DFT results

tetragonal PdNi$_{5}$Ti$_{2}$ (I4/mmm) was studied in r2SCAN, where its density of states within about 0.4 eV of the Fermi level equals 0.719 states/eV per atom, its highest zone-centre vibration of the computed cell equals 293.9 cm⁻¹ and its energy of mixing from TiNi3 and TiPd3 in the Pm-3m structure equals 38.25 meV/atom.
Within WC, orthorhombic Co$_{2}$ScBSi (Fmm2) is found to have a density of states within about 0.4 eV of the Fermi level of 0.472 states/eV per atom.
monoclinic Mo$_{6}$W$_{4}$TiZr (C2/m) was studied in optPBE-vdW, where its density of states within about 0.4 eV of the Fermi level equals 0.659 states/eV per atom.
Within PBEsol, tetragonal HgZrSc$_{4}$ (P4/mmm) is found to have a density of states within about 0.4 eV of the Fermi level of 1.378 states/eV per atom and a highest zone-centre vibration of the computed cell of 220.3 cm⁻¹.
Ta2Ru6AlZn3 (I4mm) was studied in PBEsol, where its density of states within about 0.4 eV of the Fermi level equals 0.685 states/eV per atom, its shear modulus (Hill average) equals 102.7 GPa, its Young's modulus (Hill average) equals 268.4 GPa, its highest zone-centre vibration of the computed cell equals 319.7 cm⁻¹, its energy of mixing from TaRu3Al2 and TaRu3Zn2 in the P4/mmm structure equals 5.922 meV/atom and its Poisson's ratio (Hill average) equals 0.307.
GdSc4 (I4/mmm) was studied in r2SCAN, where its density of states within about 0.4 eV of the Fermi level equals 1.646 states/eV per atom and its largest spin moment on one atom equals 7.403 μB.
Within PBEsol, orthorhombic Sc$_{4}$As$_{3}$S (Cmmm) is found to have a density of states within about 0.4 eV of the Fermi level of 0.259 states/eV per atom.
Within HISS, tetragonal Fe$_{4}$LaCa$_{3}$C$_{4}$ (I4mm) (-1.5% (100) biaxial strain, out-of-plane dimension fixed) is found to have a density of states within about 0.4 eV of the Fermi level of 0.314 states/eV per atom, an energy relative to the unstrained cell of 4.996 meV/atom and a mean in-plane stress, positive in tension of -3.436 GPa.
Within PBEsol, monoclinic ZnPtHf (P2$_{1}$/m) is found to have a density of states within about 0.4 eV of the Fermi level of 0.442 states/eV per atom.
Within rVV10, orthorhombic V$_{3}$ScO$_{4}$Cl$_{4}$ (Fmm2) is found to have a density of states within about 0.4 eV of the Fermi level of 0.489 states/eV per atom, a spin polarisation near the Fermi level of 99.98 %, a largest spin moment on one atom of 1.625 μB and an energy of mixing from ScOCl and VOCl in the Pmmn structure of 7.922 meV/atom.
orthorhombic IrCoRu$_{2}$Mo$_{2}$Si$_{6}$ (Fmm2) (+2.4% shear deformation between [010] and [001]) was studied in r2SCAN, where its density of states within about 0.4 eV of the Fermi level equals 0.416 states/eV per atom, its energy relative to the unstrained cell equals 0.797 meV/atom and its shear stress equals 0.789 GPa.
monoclinic Ga$_{5}$AlN$_{3}$P$_{3}$ (Cm) was studied in r2SCAN+D3(BJ), where its density of states within about 0.4 eV of the Fermi level equals 0.064 states/eV per atom, its highest zone-centre vibration of the computed cell equals 697.6 cm⁻¹ and its energy of mixing from Al2NP and Ga2NP in the R3m structure equals 18.63 meV/atom.
Within r2SCAN, orthorhombic TiGe (Cmcm) is found to have a density of states within about 0.4 eV of the Fermi level of 0.518 states/eV per atom.
hexagonal Be$_{3}$Ca (P6$_{3}$/mmc) was studied in PBEsol, where its density of states within about 0.4 eV of the Fermi level equals 0.438 states/eV per atom, its shear modulus (Hill average) equals 35.67 GPa, its Young's modulus (Hill average) equals 88.10 GPa, its elastic constant C11 equals 90.04 GPa, its elastic constant C12 equals 49.57 GPa and its elastic constant C13 equals 12.31 GPa.
Within HSE06, ZrSc7As4 (I-42m) is found to have a density of states within about 0.4 eV of the Fermi level of 0.528 states/eV per atom.
trigonal Ti$_{4}$Hf$_{2}$CN$_{5}$ (P3m1) was studied in r2SCAN, where its density of states within about 0.4 eV of the Fermi level equals 0.352 states/eV per atom.